{"formula": "SrPbCl4", "case": "(11-20) film, about 8 Å thick ({110} on the underlying cubic axes), with Ca for the outermost Pb", "xc": "DFT-PBE", "ionization potential [eV]": 6.12}
{"formula": "monoclinic hafnium zirconium oxide (HfZrO4)", "sg": "P21/c", "case": "(010) surface, 4.8 Å thin film", "xc": "HSE06@PBE", "ionization potential [eV]": 8.83}
{"formula": "delafossite CuLaO2", "sg": "R-3m", "case": "(11-20) surface, 5.7 Å thin film", "xc": "DFT-PBE", "ionization potential [eV]": 3.23}
{"formula": "monoclinic Sb4As3Br3", "sg": "C2/m", "case": "two-dimensional structure, layer count 2", "xc": "r2SCAN+D3(BJ)-ATM", "ionization potential [eV]": 5.00}
{"formula": "monoclinic hafnium zirconium sulfide (Hf2ZrS6)", "sg": "C2/m", "case": "two-dimensional structure, layer count 1", "xc": "DFT (LDA)", "ionization potential [eV]": 6.50}
{"formula": "cubic AlCs3F6", "case": "(110) surface, 13.0 Å thin film", "xc": "DFT (LDA)", "ionization potential [eV]": 6.72}
{"formula": "monoclinic Mo2S3Se", "sg": "P21/m", "case": "two-dimensional structure, layer count 1", "xc": "optB88-vdW", "remark": "doubtful", "ionization potential [eV]": 6.07}
{"formula": "pyrite PdSe2", "case": "(110) surface, 4.5 Å thin film", "xc": "DFT-PBEsol", "ionization potential [eV]": 5.08}
{"formula": "CuGaSSe", "sg": "Cc", "case": "(010) surface, 11.7 Å film", "xc": "DFT-r2SCAN", "ionization potential [eV]": 5.38}
{"formula": "β-TaNO", "sg": "P21/c", "case": "(001) surface, 7.7 Å film", "xc": "DFT-PBEsol", "ionization potential [eV]": 6.96}
{"formula": "orthorhombic ZnAsS", "sg": "Pnma", "case": "(010) surface, 3.7 Å thin film", "xc": "DFT (LDA)", "ionization potential [eV]": 5.15}
{"formula": "orthorhombic HfSiO4", "sg": "Cmmm", "case": "(010) surface, 6.5 Å thin film", "xc": "DFT (LDA)", "ionization potential [eV]": 7.64}
{"formula": "4H-SiC", "sg": "P63mc", "case": "(10-10) surface, H-capped slab of thickness 5.4 Å", "xc": "DFT-PBE", "ionization potential [eV]": 5.11}
{"formula": "trigonal zirconium tin selenide (ZrSn3Se8)", "sg": "P-3m1", "case": "two-dimensional structure, layer count 2", "xc": "DFT-HSE06", "ionization potential [eV]": 6.61}
{"formula": "orthorhombic SnGeO4", "sg": "Cmmm", "case": "(100) surface, 6.5 Å thin film", "xc": "DFT-PBEsol", "ionization potential [eV]": 8.18}
{"formula": "marcasite-type RuAs2", "sg": "Pnnm", "case": "(010) surface, 9.3 Å thin film", "xc": "DFT-HSE06", "remark": "doubtful: the step to a band edge, which was taken from another method's bands, may not hold here", "ionization potential [eV]": 5.18}
{"formula": "zincblende AlAs", "sg": "F-43m", "case": "(110) surface, 4.0 Å thin film", "xc": "vdW-DF", "ionization potential [eV]": 5.61, "lab value": "AlAs (F-43m): ionisation energy 6 eV"}
{"formula": "SiCO4", "sg": "Cc", "case": "(010) surface, 11.7 Å film", "xc": "DFT-PBE", "ionization potential [eV]": 8.38}
{"formula": "monoclinic hafnium titanium sulfide (HfTiS4)", "sg": "P2/m", "case": "two-dimensional structure, layer count 1", "xc": "PBE+D3(BJ)", "ionization potential [eV]": 6.01}
{"formula": "TiGe2O6", "sg": "C2", "case": "(001) surface, 11.6 Å film", "xc": "DFT-PBEsol", "ionization potential [eV]": 8.35}
{"formula": "Al2CTe", "case": "(11-20) slab, ~7 Å thick, indexed on the ordered crystal's axes", "xc": "DFT (LDA)", "ionization potential [eV]": 4.80}
{"formula": "BAs", "sg": "Fmm2", "case": "sheet, 2 layers", "xc": "rVV10", "remark": "doubtful: the cell's symmetry or starting geometry may have kept it from a lower structure", "ionization potential [eV]": 4.83}
{"formula": "HfSe2", "case": "sheet, under -0.8% of biaxial strain in its plane", "xc": "DFT-PBEsol", "ionization potential [eV]": 5.36}
{"formula": "R-Nb2O5", "sg": "C2/m", "case": "(100) surface, 6.4 Å film", "xc": "HSE06@PBE", "ionization potential [eV]": 7.01, "lab value": "Nb2O5 (phase not stated): ionisation energy 7.79 eV"}